First-principles data

zinc-blende SiC, substitutional beryllium on the carbon site, charge state +4, Be relaxed off-center, resembling an interstitial–vacancy pair
functional: GGA-PBEsol
remark: from a small supercell, whose images affect the defect strongly
length of each of the 3 shortest Be–C contacts, counting neighbors of Be and of its unrelaxed position: 1.83 Å
longitudinal force constant between Be and each of the 3 nearest C atoms neighboring it or its starting site: 4.8 eV/Å²
length of each of the 3 shortest Be–Si contacts, counting neighbors of Be and of its unrelaxed position: 2.30 Å
longitudinal force constant between Be and each of the 3 nearest Si atoms neighboring it or its starting site: 4.9 eV/Å²
d(Be–Si) for the 4th–6th nearest Si atoms among those neighbouring Be or its original site: 2.34 Å
Be–Si bond-stretching force constant (4th to 6th closest Si atoms among the neighbours of Be and of its original site): 3.6 eV/Å²

the transition state of the gas-phase protolysis Co(CH2CHCH2)(CO)3 + CH3OH → Co(CH3O)(CO)3 + CH3CHCH2, singlet path
functional: ωB97X-D3(BJ)
breaking cobalt–carbon bond distance: 2.17 Å
Co-C Mayer bond order (breaking bond): 0.80
breaking hydrogen–oxygen bond distance: 1.21 Å
H-O Mayer bond order (breaking bond): 0.42
distance between the Co and O atoms of the bond being made: 1.94 Å
Mayer bond order of the forming Co-O bond: 0.53